With HSE06 on r2SCAN geometries, we obtain for an O atom (bonded to 1 In, 1 Ga and 1 Zn; 2.59 Å from the defect) at interstitial H (charge -1; as H on metal; nearest metals In at 1.9 Å, In at 2.1 Å, Ga at 3.1 Å, Ga at 3.1 Å and Zn at 3.4 Å) in underdense amorphous InGaZnO4 of density 5.24 g/cm³ (remark: such values missed their lab check; a learned potential made the glass; usually not the lowest form at this charge) a NQCC C_Q for ¹⁷O of 5.50 MHz.